We ran DFT (PBEsol) on Al3InPAs2Sb [Amm2] and found that its enthalpy of formation is -0.1 eV per atom.
We ran DFT-LDA on a nanosheet of SnO [#31] (1 layer) (remark: doubtful: it includes the strain energy of another functional's geometry) and found that its enthalpy of formation is -1.3 eV per atom.